{"formula": "CoTe", "sg": "P63/mmc, no. 194", "xc": "GGA-PBEsol", "mass per unit volume [g/cm³]": 9.27, "total density of states (TDOS) at EF [per eV per atom]": 0.75, "lab value": "density 8.8 g/cm³ (hexagonal, 298 K)"}
{"formula": "corundum-type In2O3", "case": "spin polarization neglected", "xc": "r2SCAN meta-GGA", "mass per unit volume [g/cm³]": 7.23, "atomization energy per atom [eV per atom]": 4.49, "lab value": "In2O3 (cubic, Ia-3): cohesive energy 4.4626 eV per atom (0 K); In2O3 (rhombohedral, R-3c): density 7.31 g/cm³ (calculated from the unit cell)"}
{"formula": "Cs2Cr3S4", "sg": "Cm", "xc": "r2SCAN+rVV10", "mass per unit volume [g/cm³]": 3.84, "decomposition energy (negative if stable) [meV atom⁻¹]": -14}
{"formula": "Sn2Ni2NbSc", "sg": "P-4m2, no. 115", "xc": "r2SCAN meta-GGA", "mass per unit volume [g/cm³]": 7.44, "decomposition energy (negative if stable) [meV atom⁻¹]": 39, "atomization energy per atom [eV per atom]": 4.92, "total density of states (TDOS) at EF [per eV per atom]": 0.18}